Computed values

At the r²SCAN+U level, a (010)-oriented surface of strontium vanadium oxide (Sr2V3O9) (Cc, #9) shows an energy change upon H2O adsorption on a metal or metalloid ion of -1.01 eV, an energy change upon CO adsorption on a metal or metalloid ion of -0.35 eV and a ΔΔE_ads(CO − H2O) at a metal/metalloid ion site of 0.66 eV.
At the HSE06 level, CdGa4As4Se (R3m, #160) shows a theoretical E_gap of 1.20 eV.
At the r²SCAN, from the elastic constants level, rock-salt ZrN (Fm-3m, #225) shows a polycrystalline longitudinal sound velocity of 8.08 km/s, a polycrystalline shear wave velocity v_s of 4.65 km/s and a Debye temperature θ_D calculated from elastic constants of 666 K. In the lab, it shows a Debye temperature of 515 K (calorimetric).
At the r2SCAN level, zinc arsenide (ZnAs) (Pbca, #61) shows a shear modulus μ of 44 GPa and a Young's modulus of elasticity of 111 GPa.
At the r2SCAN level, a (111)-oriented surface of CaCuSn3 intermetallic (Cmmm, #65) shows a surface formation energy of 0.61 J/m2.
At the RPBE level, SrMg9Al3 intermetallic (C2/m, #12) shows an adsorption energy of atomic hydrogen at the GGA-RPBE level of -0.24 eV.
According to r²SCAN+rVV10, thallium copper zirconium telluride (Tl2Cu2ZrTe4) (C2/m, #12) has a V/N of 27.4 Å³/atom.
At the r2SCAN level, the (001) surface of Ta4ZnB (P4/nbm) shows a WF of 4.71 eV.
At the r2SCAN level, the (100) Zn2Ge3O8 surface (P4332, #212) shows a surface formation energy of 1.16 J/m2.
At the r2SCAN level, Hf4AlC2N (P63/mmc) shows a V/N of 14.2 Å³/atom.
At the r2SCAN level, Ag2MgGeSe2S2 (C2, #5) shows a shear modulus μ of 16 GPa and a Young's modulus of elasticity of 43 GPa.
According to r2SCAN, tantalum molybdenum telluride (TaMoTe4) (Pmn21, #31) has a V/N of 27.0 Å³/atom.